DFT results

Calculations on Cs2LiCoCl6 (P-3m1, No. 164) with r2SCAN meta-GGA yield an E_form of -1.74 eV per atom.
With r²SCAN+rVV10, we obtain for InGe3Te (P-3m1, No. 164) an E_form of -0.14 eV per atom.